First-principles data

Task: estimate the r2SCAN+rVV10 result for a Ga2S3 monolayer (α-In2Se3 prototype) (at +1% biaxial strain, uniform polarization reversal at fixed lattice, at the transition state) (remark: not checked against measurements).
Answer: smallest Ga-S separation for Ga atoms having 5 neighbors 2.20 Å, d_max(Ga–S) for 5-coordinated Ga 3.42 Å, smallest Ga-S separation for Ga atoms having 6 neighbors 2.23 Å and d_max(Ga–S) for 6-coordinated Ga 3.41 Å